Calculations on butanal adsorbed on OH- and NH-terminated β-Si₃N₄(0001) (6.0 OH/nm², 6.0 NH/nm²) (cell footprint 1.50 nm², gas pressure set to 10 Pa) with transition-state theory on ωB97M-V//r2SCAN+rVV10 (remark: not checked against measurements; the slab has a lower form) yield a log10 of the equilibrium fractional coverage by the intact molecule, ignoring reactions (250 °C) of -5.8.

With transition-state theory on r2SCAN+rVV10, we obtain for trichloro(cyclopentadienyl)hafnium adsorbed on a full inhibitor layer of bis(dimethylamino)dimethylsilane (bound by SiMe2(NMe2)2 + H* → SiC4H12N* + C2H7N; 2.1 per nm²), less one molecule per cell, on amorphous SiO2 with 4.1 OH per nm² (1.45 nm² cell, gas at 10 Pa) (remark: not checked against measurements; one patch of a glass that a learned potential made; the reference layer relaxed to a lower form; the slab has a lower form; with estimated vibrations) a log10 of the equilibrium fractional coverage by the intact molecule, ignoring reactions (250 °C) of -7.9.

Calculations on MoCl5 adsorbed on a full inhibitor layer of trimethoxy(propyl)silane (bound by Si(nPr)(OMe)3 → SiC6H15O3* + ½ H2; 1.9 per nm²) on clean ruthenium (0001) surface (cell footprint 1.57 nm², gas pressure set to 10 Pa) with transition-state theory on optB88-vdW//r2SCAN+rVV10 (remark: not checked against measurements; its electronic state is in doubt; the inhibitors move aside, over an unknown barrier; with estimated vibrations) yield a log10 of the equilibrium fractional coverage by the intact molecule, ignoring reactions (400 °C) of 0.0.